We ran r2SCAN on Hg replacing Al in AuAlS₂ [C2/c] (25% Hg doping) and found that its cell length a is 14.67 angstrom, its unit-cell edge length b is 3.691 angstrom, its lattice constant c is 6.274 angstrom, its average bond length at the dopant site (6 nearest neighbors) is 2.619 angstrom and its relative change in mean atomic volume is 5.904 %. We ran r2SCAN on Hf₈Ga₂C₃N₃ [P3̄m1] and found that its cell length a is 3.257 angstrom and its lattice constant c is 24.25 angstrom. When Hf substituting for La in LaAl4 [Immm] (1 in 5) is calculated with PBEsol, the cell length a is 4.192 angstrom, the unit-cell edge length b is 4.195 angstrom, the lattice constant c is 11.45 angstrom, the average bond length at the dopant site (16 nearest neighbors) is 3.364 angstrom and the relative change in mean atomic volume is -3.024 %. We ran r2SCAN on C replacing N (next to 3 Nb and 3 V) in Hf₂NbVN₄ [P3m1] (1/16 substitution) and found that its cell length a is 3.022 angstrom, its lattice constant c is 10.75 angstrom, its average bond length at the dopant site (6 nearest neighbors) is 2.175 angstrom and its relative change in mean atomic volume is 0.220 %. We ran r2SCAN on Pb replacing P (site 1 of 2) in BaGe₇P₁₂ [R3̄] (1/24 substitution) and found that its cell length a is 12.86 angstrom, its lattice constant c is 9.365 angstrom, its average bond length at the dopant site (3 nearest neighbors) is 2.706 angstrom and its relative change in mean atomic volume is 1.937 %. We ran r2SCAN on Zr replacing Y (next to 4 P) in Y₄AsP₂ [P2₁/m] (1/16 substitution) and found that its cell length a is 3.964 angstrom, its unit-cell edge length b is 13.21 angstrom, its lattice constant c is 6.792 angstrom, its average bond length at the dopant site (4 nearest neighbors) is 2.695 angstrom and its relative change in mean atomic volume is -1.406 %. When MgCd₃HgTe₅ [R3m] is calculated with r2SCAN, the cell length a is 4.631 angstrom and the lattice constant c is 56.56 angstrom. When Ge replacing N in Zr₂N₂Se [P6₃/mmc] (1/16 substitution) is calculated with r2SCAN, the cell length a is 3.713 angstrom, the lattice constant c is 13.27 angstrom, the average bond length at the dopant site (4 nearest neighbors) is 2.520 angstrom and the relative change in mean atomic volume is 3.416 %. We ran r2SCAN on a substitutional vanadium impurity in fcc Cu (3.7% V doping) and found that its cell length a is 3.592 angstrom, its average bond length at the dopant site (12 nearest neighbors) is 2.559 angstrom and its relative change in mean atomic volume is 1.430 %. When Sn replacing Cu in CuSiO₃ [P2₁/m] (1/6 substitution) is calculated with r2SCAN+rVV10 (remark: not the ground state), the cell length a is 2.874 angstrom, the unit-cell edge length b is 9.104 angstrom, the lattice constant c is 4.468 angstrom, the average bond length at the dopant site (4 nearest neighbors) is 1.983 angstrom and the relative change in mean atomic volume is 3.864 %. We ran r2SCAN on Au replacing Pd (3-fold site) in Sr₂Pd₄As₃ [I4̄m2] (1/20 substitution) and found that its cell length a is 4.336 angstrom, its lattice constant c is 20.05 angstrom, its average bond length at the dopant site (3 nearest neighbors) is 2.524 angstrom and its relative change in mean atomic volume is 0.494 %. We ran r2SCAN+D3(BJ) on Te substituting for Se in W3MoS6Se2 [Imm2] (1 in 4) and found that its cell length a is 3.213 angstrom, its unit-cell edge length b is 25.57 angstrom, its lattice constant c is 5.553 angstrom, its average bond length at the dopant site (3 nearest neighbors) is 2.699 angstrom and its relative change in mean atomic volume is 2.018 %. When CrCo₅As [P4/mmm] is calculated with r2SCAN (remark: doubtful), the cell length a is 3.633 angstrom and the lattice constant c is 6.197 angstrom. We ran r2SCAN+D3(BJ) on Hf₂Pt₂S₃Se₅ [P3m1] and found that its cell length a is 3.673 angstrom and its lattice constant c is 23.04 angstrom. When Pt replacing Pd in PdBiSe [P2₁3] (1/8 substitution) is calculated with r2SCAN, the cell length a is 6.498 angstrom, the average bond length at the dopant site (6 nearest neighbors) is 2.691 angstrom and the relative change in mean atomic volume is 0.042 %. We ran r2SCAN+D3(BJ) on Ag₂IrBr₆ [R3̄] and found that its cell length a is 6.844 angstrom, its lattice constant c is 17.34 angstrom, its ρ is 6.285 g/cc, its average nearest-neighbor distance is 2.556 angstrom and its mean nearest-neighbour (NN) distance of silver for a coordination number of 6 is 2.818 angstrom.